DFT results

compound & symmetry & case & method & remark & result & measured \\
\hline
Ge3SiO8 & C2/m & - & DFT-PBEsol & - & harmonic average of the effective mass of holes over crystal directions 1.276 mₑ & - \\
PbCdS2 & R3m & at 4 GPa & PW91 & - & harmonic average of the effective mass of holes over crystal directions 0.793 mₑ & - \\
tetragonal perovskite BaTiO₃ & - & -1.5% strain applied along the [001] axis & DFT (LDA) & doubtful & harmonic average of the effective mass of holes over crystal directions 1.201 mₑ & - \\
B6O & R-3m & - & DFT-PBEsol & doubtful & harmonic average of the effective mass of holes over crystal directions 0.543 mₑ & - \\
SnGeO4 & Pmn21 & +1.5% uniaxial strain along [100], other dimensions held & DFT (LDA) & - & harmonic average of the effective mass of holes over crystal directions 1.407 mₑ; energy difference ΔE with respect to the unstrained lattice 3.106 meV/atom; uniaxial stress (+ tensile, − compressive) 6.583 GPa & - \\
TiO₂ & P3₂21 & - & DFT-PBEsol & doubtful & harmonic average of the effective mass of holes over crystal directions 1.669 mₑ & TiO2 (anatase, I41/amd): hole mass = 0.8 m_e \\
InGa₂AlO₆ & Cm & - & DFT-PBEsol & doubtful & harmonic average of the effective mass of holes over crystal directions 3.823 mₑ & - \\
HfTiO₄ & Pmmm & +2.25% [100]/[001] shear strain & DFT-PBEsol & - & harmonic average of the effective mass of holes over crystal directions 2.214 mₑ; energy difference ΔE with respect to the unstrained lattice 1.838 meV/atom; τ_shear 2.295 GPa & - \\